α-cristobalite SiO<sub>2</sub>(101) surface with a single-silanol density of 4.9 nm⁻², reaction O-SiMe2(NMe2)* → O-SiHMe2* + MeN=CH2 (β-hydride elimination; following O-H* + SiMe2(NMe2)2 → O-SiMe2(NMe2)* + HNMe2; the grafted Si is bonded to one O of the surface), 1.63 nm² simulation cell by r2SCAN+rVV10 => Bader charge on the reacting Si atom in the transition state 3.02 e, Bader charge on the reacting N atom in the transition state -1.52 e, Bader charge on the reacting C atom in the transition state 0.70 e, Bader charge on the reacting H atom in the transition state -0.58 e
NH<sub>2</sub>/NH-terminated amorphous Si<sub>3</sub>N<sub>4</sub> (4.3 NH<sub>2</sub>/nm², 4.3 NH/nm²), reaction Ru(dmbd)(CO)3 → RuC9H10O3(NH2)* (in which the surface's Si-N bond parts, with what it took from the surface in brackets; Ru(dmbd)(CO)3 = tricarbonyl(2,3-dimethylbutadiene)ruthenium), 1.16 nm² periodic slab model by r2SCAN+rVV10 (remark: one patch of a glass that a learned potential made; the slab has a lower form) => Bader charge on the reacting Si atom in the transition state 3.18 e, Bader charge on the reacting N atom in the transition state -1.26 e, Bader charge on the reacting C atom in the transition state 0.99 e, Bader charge on the reacting O atom in the transition state -1.27 e